DFT results

Within r2SCAN, the point defect Sb_Si (3-fold site) in monoclinic GeSi2C3 in #8 (1 out of 12) is found to have a substitution energy of 3.59 eV. Cu substituting for Rh in Sr3Rh4Bi4 in I-42m (1 in 12) was studied in PET-OMat-S (machine-learned potential), where its substitution energy equals 0.47 eV. The point defect Sb_Se (site 2 of 3) in a sheet of CuNb2Se6 (1 out of 18) was studied in HSE06, where its substitution energy equals 1.41 eV. Within PBEsol, the point defect Li_Ti (next to 9 Pd and 5 Ti) in tetragonal Ti3Pd5 in #123 (1 out of 12) is found to have a substitution energy of 0.66 eV. Within BEEF-vdW, the point defect Pd_Ta in tetragonal ditantalum silicide (Ta2Si) in #140 (1 out of 16) (remark: doubtful: it includes the strain energy of another functional's geometry) is found to have a substitution energy of 0.78 eV. The point defect As_S (next to 1 Cu and 3 Sc) in rhombohedral YSc4CuS8 in #160 (1 out of 16) was studied in PBEsol, where its substitution energy equals 2.63 eV. The point defect Sb_Sn (10-fold site) in rhombohedral Pd2AgSn4 in #166 (1 out of 16) was studied in HSE06, where its substitution energy equals 0.16 eV. The point defect Sc_Cr in rock salt chromium(III) nitride (1 out of 16) was studied in PBEsol (remark: not the ground state), where its substitution energy equals -3.26 eV. Mn substituting for Ni in MgRh2NiN in P4/mmm (1 in 6) was studied in PBEsol, where its substitution energy equals -0.45 eV. The point defect Ge_Ga (site 2 of 4) in rhombohedral ordered GaP0.125As0.875 in #146 (1 out of 16) was studied in MACE-MPA-0 (machine-learned potential), where its substitution energy equals 0.40 eV. Pb substituting for Al in Ga5AlSb6 in Pmm2 (1 in 4) was studied in r2SCAN (remark: doubtful), where its substitution energy equals 1.30 eV. Ta substituting for Ga in chalcopyrite CuGaS2 in I-42d (1 in 8) was studied in PBEsol, where its substitution energy equals 1.63 eV. The point defect B_Ge in 2H-germanium (1 out of 48) was studied in PET-OMat-S (machine-learned potential), where its substitution energy equals 0.91 eV. Within r2SCAN, the point defect Nb_Hf in tetragonal HfTiInAl in #99 (1 out of 8) is found to have a substitution energy of 0.07 eV. Within r2SCAN+D3(BJ)-ATM, the point defect Ru_Ta in M'-yttrium orthotantalate in #13 (1 out of 4) (remark: doubtful: it includes the strain energy of another functional's geometry) is found to have a substitution energy of 7.92 eV. Within vdW-DF3-opt2, Pb substituting for Ag in Ca2Mg3Ag in P63/mmc (1 in 6) (remark: doubtful: it includes the strain energy of another functional's geometry) is found to have a substitution energy of -0.40 eV. Within HSE06, the point defect Si_O (4-fold site) in antiferrodistortive strontium titanium trioxide (1 out of 24) is found to have a substitution energy of 10.75 eV. Within r2SCAN+D3(BJ), the point defect P_O (next to 3 Hf and 3 Zr) in rhombohedral ordered Hf0.75Zr2.25O in #155 (1 out of 8) is found to have a substitution energy of 3.95 eV. Within MACE-MPA-0 (machine-learned potential), the point defect Al_Si (site 5 of 6) in trigonal Si3GeSn2 in #156 (1 out of 18) is found to have a substitution energy of 0.30 eV. Within MS0, Pt substituting for Ir in RhIrB2O6 in R-3 (1 in 4) (remark: doubtful: it includes the strain energy of another functional's geometry) is found to have a substitution energy of 1.16 eV. Within SCAN, the point defect Se_Te (site 3 of 3) in trigonal GeBi4STe6 in #164 (1 out of 18) (remark: doubtful: it includes the strain energy of another functional's geometry) is found to have a substitution energy of -0.21 eV. Within r2SCAN, the point defect N_O (site 1 of 3) in orthorhombic SrCaAl4O8 in #44 (1 out of 24) is found to have a substitution energy of 5.47 eV. The point defect F_B in trigonal vanadium diboride (VB2) in #164 (1 out of 36) was studied in PBEsol, where its substitution energy equals 3.19 eV. The point defect Pt_Ni in tetragonal ScRh2Ni in #123 (1 out of 8) was studied in HSE06, where its substitution energy equals -1.18 eV. Within r2SCAN, the point defect Hg_Al in cubic Zn7Al in #225 (1 out of 4) is found to have a substitution energy of 0.52 eV. The point defect In_Sn (site 4 of 6) in trigonal Pd6NiAu2Sn6 in #156 (1 out of 18) was studied in PBEsol, where its substitution energy equals 0.00 eV. The point defect Zn_Mg (site 3 of 5) in hexagonal Mg15Sc in #187 (1 out of 45) was studied in r2SCAN, where its substitution energy equals -0.06 eV. Within PBEsol, the point defect Si_Ga in triclinic Ba2Mg2Ga in #2 (1 out of 6) is found to have a substitution energy of 0.02 eV. The point defect Bi_Se in chalcopyrite CGSe (1 out of 16) was studied in r2SCAN, where its substitution energy equals 2.16 eV. The point defect As_P in orthorhombic cobalt phosphoselenide (CoPSe) in #29 (1 out of 8) was studied in SevenNet-0 (machine-learned potential), where its substitution energy equals 0.47 eV. Within PET-MAD-S 1.6 (machine-learned potential), the point defect Se_S (site 4 of 8) in trigonal Ta2NbWS8 in #156 (1 out of 32) (remark: doubtful: it includes the strain energy of another functional's geometry) is found to have a substitution energy of 0.57 eV. The point defect Co_Sn in ilmenite-type calcium metastannate (1 out of 8) was studied in HSE06, where its substitution energy equals 3.55 eV.